Task: estimate the HSE06-D3(BJ)//r²SCAN+rVV10 result for HfCl4 adsorbed on a full inhibitor layer of butyltrihydroxysilane (bound by Si(nBu)(OH)3 + H* → SiC4H11O2* + H2O; 2.8 per nm²) on amorphous SiO2 with 4.1 OH per nm² (1.45 nm² cell) (remark: not checked against measurements; one patch of a glass that a learned potential made; the slab has a lower form).
Answer: adsorption energy of the intact molecule, negative when bound -1.61 eV

Q: What does r²SCAN+rVV10 give for MoOCl4 adsorbed on a full inhibitor layer of butanal (bound by butanal → C4H7O* + ½ H2; 5.6 per nm²), less one molecule per cell, on clean TiN(100) surface (cell footprint 1.78 nm²) (remark: not checked against measurements; its electronic state is in doubt; the adsorbed precursor is ionized, so this holds only at about one per cell)?
A: The adsorption energy of the intact molecule, negative when bound is -1.81 eV.

Q: What does r²SCAN+rVV10 give for tricarbonyl(trimethylenemethane)ruthenium adsorbed on a full inhibitor layer of acetic acid (bound by AcOH → C2H3O2* + ½ H2; 7.4 per nm²), less one molecule per cell, on bare W(110) surface (cell footprint 1.48 nm²) (remark: not checked against measurements)?
A: The adsorption energy of the intact molecule, negative when bound is -0.34 eV.

Task: estimate the r²SCAN+rVV10 result for 1-octanethiol adsorbed on bare Mo(110) surface (cell footprint 1.54 nm²).
Answer: adsorption energy of the intact molecule, negative when bound -2.55 eV

Task: estimate the rev-vdW-DF2//r²SCAN+rVV10 result for Mo(CO)6 adsorbed on a full inhibitor layer of methanesulfonic acid (bound by MeSO3H + NH2* → CH3SO3* + NH3; 3.4 per nm²) on non-crystalline Si3N4 with 4.3 surface NH2 and 4.3 surface NH per square nanometer (cell footprint 1.16 nm²) (remark: not checked against measurements; one patch of a glass that a learned potential made; the slab has a lower form).
Answer: adsorption energy of the intact molecule, negative when bound -0.52 eV

Task: estimate the rev-vdW-DF2//r²SCAN+rVV10 result for pentakis(dimethylamido)tantalum adsorbed on bare Ru(0001) surface (cell footprint 1.01 nm²) (remark: this method missed its lab check on desorption).
Answer: adsorption energy of the intact molecule, negative when bound -1.68 eV

Q: What does optB88-vdW//r²SCAN+rVV10 give for MoO2Cl2 adsorbed on a full inhibitor layer of methanesulfonic acid (bound by MeSO3H + OH* → CH3SO3* + H2O; 3.6 per nm²), less one molecule per cell, on amorphous Al2O3 with 7.2 OH/nm² (cell footprint 1.11 nm²) (remark: not checked against measurements; includes a rearrangement of the surface; one patch of a glass that a learned potential made; the slab has a lower form)?
A: The adsorption energy of the intact molecule, negative when bound is -1.29 eV.

Task: estimate the HSE06-D3(BJ)//r²SCAN+rVV10 result for MoO2Cl2 adsorbed on a full inhibitor layer of (dimethylamino)trimethylsilane (bound by SiMe3(NMe2) + H* → SiC3H9* + C2H7N; 2.5 per nm²), less one molecule per cell, on amorphous HfO2 with 6.7 OH/nm² (cell footprint 1.19 nm²) (remark: not checked against measurements; one patch of a glass that a learned potential made).
Answer: adsorption energy of the intact molecule, negative when bound -1.74 eV